Simulation summary

According to mBEEF, orthorhombic HfTa3Si2 (Fmm2, no. 42) has an electronic density of states near the Fermi level (within about 0.4 eV) of 0.536 states/eV per atom.
At the r²SCAN level, monoclinic Zr2InC (Cm, no. 8) shows an electronic density of states near the Fermi level (within about 0.4 eV) of 0.348 states/eV per atom and a maximum phonon frequency at Γ (simulation cell) of 581.1 cm⁻¹.
At the GGA-PBEsol level, Ag2CuSnS4 (Fmm2) shows an electronic density of states near the Fermi level (within about 0.4 eV) of 0.484 states/eV per atom, a modulus of rigidity (Hill average) of 17.63 GPa, a modulus of elasticity (Hill average) of 48.87 GPa, a maximum phonon frequency at Γ (simulation cell) of 318.2 cm⁻¹, a ν_H of 0.386 and an isotropic aggregate V_P of 4.314 km s⁻¹.
At the vdW-DF-cx level, orthorhombic SrAgIn (Imm2, no. 44) shows an electronic density of states near the Fermi level (within about 0.4 eV) of 0.552 states/eV per atom.
According to GGA-PBEsol, monoclinic NiW3B4 (Cm, no. 8) has an electronic density of states near the Fermi level (within about 0.4 eV) of 0.383 states/eV per atom, a modulus of rigidity (Hill average) of 130.8 GPa, a modulus of elasticity (Hill average) of 343.7 GPa, a maximum phonon frequency at Γ (simulation cell) of 761.8 cm⁻¹, a ν_H of 0.314 and an isotropic aggregate V_P of 5.931 km s⁻¹.
According to LDA, orthorhombic Ti2AgAu5 (Cmmm, no. 65) has an electronic density of states near the Fermi level (within about 0.4 eV) of 0.735 states/eV per atom.
At the AM05 level, hexagonal ScTi5 (P-62m, no. 189) shows an electronic density of states near the Fermi level (within about 0.4 eV) of 1.224 states/eV per atom.
According to LDA, monoclinic Pd4InGaAl4 (C2/m, no. 12) has an electronic density of states near the Fermi level (within about 0.4 eV) of 0.262 states/eV per atom.
At the optB86b-vdW level, orthorhombic LaPtSb (Cmcm, no. 63) shows an electronic density of states near the Fermi level (within about 0.4 eV) of 0.449 states/eV per atom.
At the WC level, monoclinic Cd2Rh2Ge (C2/m, no. 12) shows an electronic density of states near the Fermi level (within about 0.4 eV) of 0.429 states/eV per atom.
According to HSE, Pd6AgAu3In2 (Cm) has an electronic density of states near the Fermi level (within about 0.4 eV) of 0.207 states/eV per atom.
According to LDA, rock-salt HfC (Fm-3m) has an electronic density of states near the Fermi level (within about 0.4 eV) of 0.145 states/eV per atom.
At the MS-B86bl level, cubic Co3RhSi8 (Pm-3m, no. 221) shows an electronic density of states near the Fermi level (within about 0.4 eV) of 0.316 states/eV per atom and an excess enthalpy over a mechanical mixture of Fm-3m CoSi2 and Fm-3m RhSi2 of 6.218 meV/atom.
At the HSE level, Ti2AlC (R3m) shows an electronic density of states near the Fermi level (within about 0.4 eV) of 0.280 states/eV per atom and a maximum phonon frequency at Γ (simulation cell) of 703.1 cm⁻¹.
According to r²SCAN, ZnGaN2 (P-4m2) has an electronic density of states near the Fermi level (within about 0.4 eV) of 0.471 states/eV per atom and a maximum phonon frequency at Γ (simulation cell) of 652.7 cm⁻¹.
At the HSE12s level, orthorhombic LaAuZn2Ge (Fmm2, no. 42) shows an electronic density of states near the Fermi level (within about 0.4 eV) of 0.326 states/eV per atom.
At the MS0 level, orthorhombic LaAgAuSi2 (F222, no. 22) shows an electronic density of states near the Fermi level (within about 0.4 eV) of 0.239 states/eV per atom and an excess enthalpy over a mechanical mixture of I4/mmm LaAg2Si2 and I4/mmm LaAu2Si2 of -12.40 meV/atom.
According to vdW-DF-cx, monoclinic Sr2CdAgIn2 (Cm, no. 8) has an electronic density of states near the Fermi level (within about 0.4 eV) of 0.462 states/eV per atom and an excess enthalpy over a mechanical mixture of Imm2 SrAgIn and Imm2 SrCdIn of -4.114 meV/atom.
At the GGA-PBEsol level, tetragonal Sr4IrRu (P4/mmm, no. 123) shows an electronic density of states near the Fermi level (within about 0.4 eV) of 0.764 states/eV per atom and a maximum phonon frequency at Γ (simulation cell) of 159.8 cm⁻¹.
At the GGA-PBEsol level, Sc2ZrPd3 (Immm) shows an electronic density of states near the Fermi level (within about 0.4 eV) of 0.612 states/eV per atom and a maximum phonon frequency at Γ (simulation cell) of 228.8 cm⁻¹.
According to MS0, monoclinic HfZrTa2Se8 (C2/m, no. 12) has an electronic density of states near the Fermi level (within about 0.4 eV) of 0.346 states/eV per atom.
According to r2SCAN-L, Nb5W (Cmmm) has an electronic density of states near the Fermi level (within about 0.4 eV) of 1.258 states/eV per atom.
According to r2SCAN+D3(BJ), triclinic Hf2ZrTaSe2Te6 (P1, no. 1) has an electronic density of states near the Fermi level (within about 0.4 eV) of 0.377 states/eV per atom, a maximum phonon frequency at Γ (simulation cell) of 219.8 cm⁻¹ and an excess enthalpy over a mechanical mixture of Cm HfZrSeTe3 and Cm HfTaSeTe3 of 3.904 meV/atom.
At the rev-vdW-DF2 level, trigonal V3PtS3Se5 (P3m1, no. 156) shows an electronic density of states near the Fermi level (within about 0.4 eV) of 0.626 states/eV per atom, an electron spin polarization in an energy window around E_F of 44.39 % and a largest local spin magnetic moment μ_spin of 1.073 μ_B.
According to WC, rhombohedral Zr2MnZn3 (R-3m, no. 166) has an electronic density of states near the Fermi level (within about 0.4 eV) of 0.767 states/eV per atom and a largest local spin magnetic moment μ_spin of 2.548 μ_B.
According to AM05, tetragonal Ba5CaGa2O2 (I4/mmm, no. 139) has an electronic density of states near the Fermi level (within about 0.4 eV) of 0.693 states/eV per atom.
At the N12 level, tetragonal Ca8Zn3Ag (P422, no. 89) shows an electronic density of states near the Fermi level (within about 0.4 eV) of 0.902 states/eV per atom.
According to r2SCAN+D3(BJ), MgScMoO4 (Imma) has an electronic density of states near the Fermi level (within about 0.4 eV) of 0.365 states/eV per atom.
According to AM05, magnetite (Fe3O4) (pressure: 5 GPa) has an electronic density of states near the Fermi level (within about 0.4 eV) of 1.172 states/eV per atom and an electron spin polarization in an energy window around E_F of -21.41 %.
According to GGA-PBEsol, monoclinic HfTi5Mo2Ga4 (C2/m, no. 12) (ε_biax = +2.4% in the (001) plane) has an electronic density of states near the Fermi level (within about 0.4 eV) of 0.636 states/eV per atom, an E_strained − E_unstrained of 14.34 meV/atom and an average in-plane normal stress (+ tensile, − compressive) of 5.793 GPa.
At the SCAN level, monoclinic Sc6Bi2PS3 (C2/m, no. 12) shows an electronic density of states near the Fermi level (within about 0.4 eV) of 0.418 states/eV per atom.
According to GGA-PBEsol, Pd5Sn7 (I4mm) (-3% uniaxial strain along [100]) has an electronic density of states near the Fermi level (within about 0.4 eV) of 0.379 states/eV per atom, an E_strained − E_unstrained of 6.052 meV/atom and a longitudinal stress in uniaxial tension (+) or compression (−) of -3.082 GPa.